DFT results

According to DFT-PBEsol, the band of the bend of OH bonded to Si (one mode per cell) at the reacting site after the step O-HfCl3* + H2O → O-HfCl2(OH)* + HCl (earlier: HfCl4 binds at O-H and loses Cl as HCl) on α-cristobalite SiO2(101) surface with 4.9 single silanol groups per nm² (1.6 nm² supercell) (remark: such values missed their lab check in r2SCAN+rVV10; the product may have lower forms) has a harmonic wavenumber of 869 cm^-1.